DFT-HSE06 predicts that the Zn-Fe pair (Zn_Ga–Fe_Ga) in wurtzite gallium nitride (total magnetic moment 4 μB for q = 0 and 5 μB for q = -1, metastable configuration at q = 0) (remark: such energies were too low in their lab check) has a vertical emission energy for radiative electron capture at charge state 0 of 2.12 eV, an E_abs for electron photoemission to the conduction band from q = -1 (vertical) of 2.93 eV, a vertical emission energy for radiative hole capture at charge state -1 of 0.28 eV and a vertical valence-band-to-defect transition energy, initial charge 0 of 1.09 eV.